Calculated properties

- Pd3Ni5 (space group Pm): EAM (force field) bulk modulus 141 GPa
- CoAg (space group P-6m2): EAM (force field) bulk modulus 143 GPa
- WPdGe (tungsten palladium germanide) (space group P-62m): PET-OMat-S (machine-learned potential) bulk modulus 198 GPa
- Al4NiAg3 intermetallic (space group R-3m): SevenNet-0 (machine-learned potential) bulk modulus 116 GPa